DFT results

crystal & system & theory & remark & ¹⁷O QCC (C_Q) [MHz] \\
\hline
amorphous InGaZnO4 (a-InGaZnO4) & O atom (bonded to 3 Ga; 2.99 Å from the defect) at an O vacancy holding one H (charge -1; as H on metal; the missing O was bonded to 2 In, 1 Ga and 1 Zn; nearest metals In at 1.6 Å, In at 2.0 Å, Zn at 2.2 Å, Ga at 3.3 Å and Ga at 3.4 Å) & HSE06 on r2SCAN geometries & such values missed their lab check; a learned potential made the glass; metals trap two of the electrons, and in HSE06 such forms are almost never as stable as charge +1 & 5.99 \\
In-Zn-O in the amorphous phase (In:Zn at. ratio 1:3) & O atom (bonded to 2 In and 2 Zn; 3.16 Å from the defect) at interstitial H (charge -1; as a hydroxyl; nearest metals Zn at 2.3 Å, Zn at 2.5 Å, Zn at 2.6 Å, In at 2.7 Å and Zn at 3.0 Å) & HSE06 on r2SCAN geometries & such values missed their lab check; a learned potential made the glass; it may ionize in a larger cell; metals trap two of the electrons, and in HSE06 such forms are almost never as stable as charge +1 & 1.40 \\